Calculated properties

15R-ZnS, starting from R3m structure 2 by DFT (PBE) → ρ 4.007 g cm⁻³, average nearest-neighbor distance 2.357 Å, a-axis lattice constant 3.849 Å, c-axis lattice parameter 47.22 Å, d<sub>min</sub>(Zn–any atom) 2.357 Å [lab value: a = 3.82, c = 46.8 Å (15R, hexagonal axes); ZnS (wurtzite, P63mc): density = 4.09 g/cm³ (natural mineral)]
cubic PbTiO<sub>3</sub> by DFT (PBE) → a-axis lattice constant 3.969 Å, ρ 8.050 g cm⁻³, average nearest-neighbor distance 2.149 Å, d<sub>min</sub>(Pb–any atom) 2.806 Å [lab value: a = 3.96 Å (cubic perovskite); PbTiO3 (P4mm): density = 7.9 g/cm³ (single crystal)]